{"compound": "WVLiCl6", "space_group": "#146", "method": "r²SCAN+U", "formation enthalpy [eV atom⁻¹]": -1.42}